Simulation summary

| crystal | symmetry | case | theory | energy of mixing [meV per atom] | regular-solution coefficient of the mixing energy [eV per shared site] | calculated density [g/cm^3] | relative volume of mixing ΔV$_{mix}$/V$_{Vegard}$ [%] |
|---|---|---|---|---|---|---|---|
| Cu$_{3}$AsS$_{3}$Se | I$\bar{4}$2m | random substitutional alloy | r2SCAN | 5.4 | 0.058 | 4.84 | 0.0 |
| Nb$_{3}$Te$_{0.5}$Ga$_{0.5}$ | Pm$\bar{3}$n | random substitutional alloy | r2SCAN | -20.7 | -0.331 | 8.81 | 0.2 |